Task: estimate the PBEsol result for PbCdSe2 (space group P4/mmm) (remark: without LO-TO splitting).
Answer: highest Γ-point phonon frequency 136 1/cm